Simulation summary

At the PET-OMat-S (machine-learned potential) level, CuKPS$_4$ [I-4] shows an elastic stiffness coefficient c$_{11}$ of 55.68 GPa, an elastic stiffness coefficient c$_{12}$ of 22.77 GPa, an elastic stiffness coefficient c$_{13}$ of 20.86 GPa, an elastic stiffness coefficient c$_{33}$ of 18.69 GPa and an elastic stiffness coefficient c$_{44}$ of -0.75 GPa.

At the DFT-PBEsol level, Al$_2$In$_4$La$_3$ [C2/m] shows a calculated density of 6.640 g/cm^3, a mean nearest-neighbour distance of 2.939 angstrom, an a of 11.39 angstrom, a unit-cell edge length b of 4.836 angstrom, a unit-cell parameter c of 9.188 angstrom and a β angle of the conventional unit cell of 113.2 degrees.